formula, system, method, remark, result
"hydroxylated anatase TiO2(001), with 4.7 terminal OH per nm²", "reaction O-H* + O-Ti(OtBu)3* → (O)2Ti(OtBu)2* + tBuOH (later ligand exchange; following O-H* + Ti(OtBu)4 → O-Ti(OtBu)3* + tBuOH; the grafted Ti is bonded to one O and one OH of the surface), 1.28 nm² cell", ωB97M-V//r2SCAN+rVV10, r2SCAN+rVV10 missed its lab check on barriers, "forward activation energy 0.21 eV; energy barrier of the reverse surface reaction, from adsorbed products 0.08 eV"
α-cristobalite SiO2(101) with a single-silanol surface concentration of 4.9 × 10¹⁴ cm⁻², "reaction O-H* + SiMe(OMe)3 + H2O → O-SiMe(OMe)2* + MeOH + H2O (first ligand exchange), simulation cell of area 1.63 nm²", RPBE//r2SCAN+rVV10, r2SCAN+rVV10 missed its lab check on barriers, "E_a (from the adsorbed state) 1.62 eV; ΔE‡ relative to separated reactants 1.32 eV; reverse energy barrier from the product state before desorption 1.61 eV; overall E_a (max. rise from any state to a later state, incl. desorption) 1.62 eV"
Si0.5Ge0.5(100)-(2×1) with one H per dimer atom, "etch step H2O2(g) → H2O (near the surface, with no covalent bond to it) + O (on its neighbour Si and a further Si), with the surface's Si-Si parted (the first reaction of H2O2 near the Ge-Si back bond of (*Si)2(*SiH)GeH), near the site: one Si atom starts bonded to Si at 2.35, Ge at 2.38, Ge at 2.40, Ge at 2.41 Å, 1.22 nm² cell", rev-vdW-DF2//r2SCAN+rVV10, r2SCAN+rVV10 missed its lab check on barriers; another bond may react more easily; one random arrangement of the alloy, "intrinsic activation energy (relative to the adsorbed reactant) 0.46 eV; energy of the transition state relative to the isolated reactants 0.19 eV; E_b,rev 4.94 eV; maximum energy climb along the reaction path, from any state to a later one 0.46 eV"
amorphous InGaZnO4 surface with an OH density of 6.9 nm⁻², "reaction O-H* + O-WCl4* → (O)2WCl3* + HCl (later ligand exchange; following O-H* + WCl5 → O-WCl4* + HCl; the grafted W is bonded to one O and one OH of the surface), surface supercell of 1.16 nm²", rev-vdW-DF2//r2SCAN+rVV10, r2SCAN+rVV10 missed its lab check on barriers; may be largely strain; one patch of a glass that a learned potential made; other bonds change too; the initial surface has a lower form; the reference surface relaxed to a lower form; the saddle covers only part of the step; the starting fragment isn't quite the equation's, forward activation energy 0.56 eV
"hydroxylated m-HfO2(-111) (2.3 terminal OH, 2.3 bridging OH and 2.3 H2O nm⁻²)", "reaction O-H* + AlCl3 → O-AlCl2* + HCl (first ligand exchange), simulation cell of area 1.31 nm²", HSE06-D3(BJ)//r2SCAN+rVV10, r2SCAN+rVV10 missed its lab check on barriers; other bonds change too, "E_a (from the adsorbed state) 0.81 eV; ΔE‡ relative to separated reactants -2.38 eV; reverse energy barrier from the product state before desorption 0.49 eV; overall E_a (max. rise from any state to a later state, incl. desorption) 0.99 eV"
hydrogen-terminated germanium (111) with one Ge-H bond per top-layer atom, "etch step (*Ge)SiH2F + HCl(g) → *GeH + SiH2ClF(g) (HCl breaking the last Si-Ge back bond), in-plane cell area of 1.25 nm²", HSE06-D3(BJ)//r2SCAN+rVV10, r2SCAN+rVV10 missed its lab check on barriers, "energy barrier from the adsorbed reactants to the transition state 1.25 eV; E(TS) − E(separated reactants) 1.00 eV; backward activation energy E_a,b (adsorbed products as reference) 1.78 eV; overall E_a (max. rise from any state to a later one, incl. desorption) 1.25 eV"
"NH2/OH/NH-terminated a-Si2N2O (1.7, 3.4 and 3.4 groups/nm², respectively)", "etch step (*NH)2(*O)Si(OH) + HF(g) + HF(g) → (*NH)(*O)SiF(OH) + *NH2 + HF(g) (HF breaking the Si-N back bond, with a second HF as the proton's relay), at the Si atom initially bonded to two O (1.62, 1.66 Å) and two N (1.70, 1.73 Å), 1.73 Å bond cleaved, 1.18 nm² surface cell", RPBE//r2SCAN+rVV10, "r2SCAN+rVV10 missed its lab check on barriers; a higher saddle may lie on the way; its edge-sharing tetrahedra may be unusually reactive; one patch of a glass that a learned potential made; one site of one small amorphous model; the surface is metastable, as it has a lower form", "energy barrier from the adsorbed reactants to the transition state 0.82 eV; E(TS) − E(separated reactants) -0.16 eV; backward activation energy E_a,b (adsorbed products as reference) 0.69 eV"
"hydroxylated α-Al2O3(0001), with 15.3 bridging OH per nm²", "reaction O-H* + ZnMe2 → O-ZnMe* + CH4 (first ligand exchange), 1.37 nm² cell", HSE06-D3(BJ)//r2SCAN+rVV10, r2SCAN+rVV10 missed its lab check on barriers, "E_a (from the adsorbed state) 0.81 eV; ΔE‡ relative to separated reactants 0.01 eV; reverse energy barrier from the product state before desorption 1.62 eV; overall E_a (max. rise from any state to a later state, incl. desorption) 0.81 eV"
adsorbate-free GaAs(110), "etch step CH3F(g) → CH3 (on 1 As) + F (on 1 Ga) (CH3F breaking its C-F bond), in-plane cell area of 1.35 nm²", HSE06-D3(BJ)//r2SCAN+rVV10, not checked against measurements, energy barrier from the adsorbed reactants to the transition state 0.81 eV; E(TS) − E(separated reactants) 0.42 eV; E_a (reverse) 1.90 eV; ΔE‡_overall (maximum of E_j − E_i with state j after state i) 0.81 eV
AlF3/α-AlF3(01-12) with one AlF3 unit added, "ligand transfer F* + SnCl4 → Cl* + SnFCl3, which hands Cl to the added Al atom (originally bonded to 5 F), cell area 1.92 nm²", r2SCAN+rVV10, this method missed its lab check on barriers; a lower path may exist, intrinsic activation energy (relative to the adsorbed reactant) 1.97 eV; energy of the transition state relative to the isolated reactants 0.44 eV; transition-state energy relative to the adsorbed products 1.85 eV; overall activation barrier including product desorption (maximum energy increase from any state to a subsequent one) 2.16 eV
Si(111) with one F bonded to every outermost Si atom, "etch step (*Si)SiF3 + Br(g) → *Si• + SiBrF3(g) (Br• breaking the last Si-Si back bond; once the site has reacted with 2 F2), cell area 1.15 nm²", r2SCAN+rVV10, this method missed its lab check on barriers; an adsorbed atom starts beneath the surface; semilocal DFT tends to lower or remove radicals' barriers, intrinsic activation energy (relative to the adsorbed reactant) 0.27 eV; transition-state energy relative to the adsorbed products 2.67 eV; overall activation barrier including product desorption (maximum energy increase from any state to a subsequent one) 0.41 eV
β-Si3N4(0001) with NH2 and NH coverages of 6.0 and 6.0 nm⁻², "etch step (*N)2(*NH)Si(CH3) + HF(g) → (*N)2(*NH)SiF + CH4(g) (HF replacing CH3), in-plane cell area of 1.50 nm²", rev-vdW-DF2//r2SCAN+rVV10, r2SCAN+rVV10 missed its lab check on barriers; a higher saddle may lie on the way, "energy barrier from the adsorbed reactants to the transition state 2.00 eV; E(TS) − E(separated reactants) 1.26 eV; backward activation energy E_a,b (adsorbed products as reference) 3.09 eV"
bare MgO(100), "ligand transfer O* + PCl3 → O-PCl2* + Cl*, which hands Cl to a top Mg atom (originally bonded to 5 O), 1.41 nm² cell", HSE06-D3(BJ)//r2SCAN+rVV10, not checked against measurements; a higher saddle may lie on the way; the saddle covers only a later part of the step; the saddle may be that of another motion, intrinsic activation energy (relative to the adsorbed reactant) 0.50 eV; energy of the transition state relative to the isolated reactants -1.39 eV
"diamond(111), with one H on each top C atom", "etch step (*C)2CH2 + H(g) → (*C)CH3 + *C• (H• breaking the C-C back bond; once the site has reacted with 1 H2), 0.88 nm² cell", ωB97M-V//r2SCAN+rVV10, r2SCAN+rVV10 missed its lab check on barriers; semilocal DFT tends to lower or remove radicals' barriers, "intrinsic activation energy (relative to the adsorbed reactant) 1.15 eV; energy of the transition state relative to the isolated reactants 1.25 eV; maximum energy climb along the reaction path, from any state to a later one 1.25 eV"
(0001) surface of LaF3, "ligand transfer F* + AlCl2(CH3) → Cl* + AlFCl(CH3), which hands Cl to a top La atom (originally bonded to 9 F), cell area 1.33 nm²", ωB97M-V//r2SCAN+rVV10, r2SCAN+rVV10 missed its lab check on barriers; a higher saddle may lie on the way; a lower path may exist; other bonds change too, intrinsic activation energy (relative to the adsorbed reactant) 0.83 eV; energy of the transition state relative to the isolated reactants -1.40 eV; transition-state energy relative to the adsorbed products 1.38 eV; overall activation barrier including product desorption (maximum energy increase from any state to a subsequent one) 2.37 eV
H-covered AlN(0001) surface, "reaction B(C2H5)3(g) + H* → B(C2H5)2* + C2H6(g) (exchange with a surface group; the molecule's C atom bonds to the surface group's H atom, and the rest of the molecule stays on the surface) at a surface Al atom, H on three of every four top atoms, 1.00 nm² cell", r2SCAN+rVV10, not checked against measurements, "E_a (from the adsorbed state) 1.33 eV; ΔE‡ relative to separated reactants 0.30 eV; reverse energy barrier from the product state before desorption 0.98 eV; overall E_a (max. rise from any state to a later state, incl. desorption) 1.33 eV"
clean AlAs(110), "reaction Te (adatom) + As (top layer) → Te (top layer) + As (adatom) (an adatom's exchange into the top layer), 1.36 nm² cell", RPBE//r2SCAN+rVV10, not checked against measurements, forward activation energy 0.80 eV; energy barrier of the reverse step 0.65 eV
otherwise chlorine-terminated Ge(001) 2x1 surface, "reaction I* + H* → HI(g) (recombinative desorption) at the two atoms of one dimer (Ge-I and Sn-H), surface supercell of 2.56 nm²", r2SCAN+rVV10, this method missed its lab check on barriers, "forward activation energy 1.17 eV; energy barrier of the reverse surface reaction, from adsorbed products 0.14 eV; effective energy barrier including the desorption step (largest climb from any state to any later state) 1.84 eV"
clean GaP(110), "reaction GaCl3(g) → GaCl2* + Cl* (dissociative adsorption; GaCl2 goes to the P atom and Cl to the Ga atom) at two bonded surface atoms (bare Ga and bare P), 1.25 nm² cell", r2SCAN+rVV10, this method missed its lab check on barriers, E_a (from the adsorbed state) 0.83 eV; ΔE‡ relative to separated reactants -1.67 eV; E_a (reverse) 0.19 eV; largest energy rise from any state to any later state along the reaction coordinate 0.83 eV
OH-terminated 4H-SiC(0001) with one OH per surface Si, "reaction O-H* + ZnEt2 → O-ZnEt* + C2H6 (first ligand exchange), simulation cell of area 0.98 nm²", r2SCAN+rVV10, this method missed its lab check on barriers; on the hexagonally stacked one of this polytype's two terraces, "E_a (from the adsorbed state) 0.49 eV; ΔE‡ relative to separated reactants -0.03 eV; reverse energy barrier from the product state before desorption 2.04 eV; overall E_a (max. rise from any state to a later state, incl. desorption) 0.49 eV"
bixbyite In2O3(111) ALD starting surface with 3.4 bridging hydroxyls (OH) per nm², "reaction O-H* + InMe2(dmp) → O-InMe(dmp)* + CH4 (first ligand exchange; dmp = 3-dimethylaminopropyl), surface supercell of 1.78 nm²", HSE06-D3(BJ)//r2SCAN+rVV10, r2SCAN+rVV10 missed its lab check on barriers; a higher saddle may lie on the way, "activation barrier from the adsorbed state 0.87 eV; apparent activation energy (TS relative to the separated reactants) -0.72 eV; energy barrier of the reverse surface reaction, from adsorbed products 1.18 eV; effective energy barrier including the desorption step (largest climb from any state to any later state) 0.87 eV"
Si36O75H6 model of amorphous SiO2 with a 1:6 OH-to-Si ratio, "reaction Si-O + CH3OH → Si-OCH3 + H-O of one molecule with one Si-O bond, one site chosen for a low-lying TS, d(Si–O) = 1.63 Å, ∠Si–O–Si = 136°, 4 O on the attacked Si, 2 Si on the leaving O", r2SCAN on r2SCAN+rVV10 geometries, "barely checked against measurements; the glass is a bond-switching model; other bonds change too; probably about 0.2 eV too low, to judge by coupled cluster on molecules", E_act with respect to the molecule's most favorable state next to the bond 0.65 eV
monoclinic ZrO2(-111) bearing 4.5 bridging OH per nm² (hydroxylated), "reaction O-Ti(OiPr)3* + H2O → O-Ti(OH)(OiPr)2* + iPrOH (co-reactant's ligand exchange; following O-H* + Ti(OiPr)4 → O-Ti(OiPr)3* + iPrOH; the grafted Ti is bonded to two O of the surface), simulation cell of area 1.33 nm²", HSE06-D3(BJ)//r2SCAN+rVV10, r2SCAN+rVV10 missed its lab check on barriers, "E_a (from the adsorbed state) 0.83 eV; ΔE‡ relative to separated reactants 0.24 eV; reverse energy barrier from the product state before desorption 0.09 eV; overall E_a (max. rise from any state to a later state, incl. desorption) 0.90 eV"
adsorbate-free TiN(100), "etch step *NH2 + *NH → *N + NH3(g) (NH3 forming from NH2 and a neighbouring NH; once the site has reacted with 3 HF), cell area 1.16 nm²", r2SCAN+rVV10, not checked against measurements; a higher saddle may lie on the way; the initial surface may have a lower form; the reference surface relaxed to a lower form; the saddle covers only a later part of the step, barrier height 0.83 eV
pristine Ni(111) surface, "reaction SiMe3(NMe2) → SiMe3* + NMe2* (dissociative adsorption), surface supercell of 0.83 nm²", RPBE//r2SCAN+rVV10, r2SCAN+rVV10 missed its lab check on barriers; a lower path may exist; other bonds change too; the saddle covers only part of the step; the saddle may be that of another motion, "activation barrier from the adsorbed state 1.38 eV; apparent activation energy (TS relative to the separated reactants) 2.05 eV; energy barrier of the reverse step 0.94 eV; overall barrier height, largest energy difference between any state and a later, higher one 2.05 eV"
bare hexagonal La2O3(0001), "etch step CH3F(g) → CH3 (on 1 O) + F (on 3 La), with the surface's La-O formed (CH3F breaking its C-F bond), 1.20 nm² cell", r2SCAN+rVV10, not checked against measurements, energy barrier from the adsorbed reactants to the transition state 1.95 eV; E(TS) − E(separated reactants) 1.52 eV; E_a (reverse) 3.13 eV
pristine Ta(110) surface, "reaction F* + SiF3* → SiF4 (ligand's removal by a reducing agent's fragment; following SiF4 → SiF3* + F*; the grafted Si is bonded to three Ta of the surface), surface supercell of 1.23 nm²", rev-vdW-DF2//r2SCAN+rVV10, not checked against measurements; its electronic state is in doubt, forward activation energy 0.93 eV
InN(10-10) surface without adsorbates, "reaction Ga(C2H5)3(g) → Ga(C2H5)2* + C2H5* (dissociative adsorption; Ga(C2H5)2 goes to the N atom and C2H5 to the In atom) at two bonded surface atoms (bare In and bare N), surface supercell of 1.61 nm²", HSE06-D3(BJ)//r2SCAN+rVV10, r2SCAN+rVV10 missed its lab check on barriers, activation barrier from the adsorbed state 0.07 eV; apparent activation energy (TS relative to the separated reactants) -2.29 eV; energy barrier of the reverse step 0.78 eV
pristine Cu(111) surface, "reaction Cl* + SiH3* → SiH3Cl (ligand's removal by a reducing agent's fragment; following SiH3Cl → SiH3* + Cl*; the grafted Si is bonded to three Cu of the surface), surface supercell of 0.88 nm²", RPBE//r2SCAN+rVV10, not checked against measurements; a lower path may exist, "forward activation energy 0.91 eV; energy barrier of the reverse surface reaction, from adsorbed products 0.45 eV"
GaSb(110) surface without adsorbates, "reaction Sb(CH3)3(g) → Sb(CH3)2* + CH3* (dissociative adsorption; Sb(CH3)2 goes to the Sb atom and CH3 to the Ga atom) at two bonded surface atoms (bare Ga and bare Sb), surface supercell of 1.58 nm²", r2SCAN+rVV10, this method missed its lab check on barriers; a higher saddle may lie on the way, activation barrier from the adsorbed state 1.90 eV; apparent activation energy (TS relative to the separated reactants) 0.82 eV; energy barrier of the reverse step 2.17 eV
adsorbate-free InP(110), "etch step SF6(g) → 2 F (each on 1 In) + SF4 (near the surface, with no covalent bond to it) (SF6 breaking its S-F bond), cell area 1.47 nm²", rev-vdW-DF2//r2SCAN+rVV10, not checked against measurements; a spin crossing wasn't calculated, "intrinsic activation energy (relative to the adsorbed reactant) 0.59 eV; energy of the transition state relative to the isolated reactants 0.37 eV; maximum energy climb along the reaction path, from any state to a later one 0.59 eV"
borophosphosilicate glass with three B and two P to 14 Si (modelled as Si28B6P4O75), "reaction Si-O + H2S → Si-SH + H-O of one molecule with one Si-O bond, at the bond with the lowest transition state found", r2SCAN+rVV10, "barely checked against measurements; the glass is a bond-switching model; probably about 0.2 eV too low, to judge by coupled cluster on molecules", E_act with respect to the molecule's most favorable state next to the bond 1.20 eV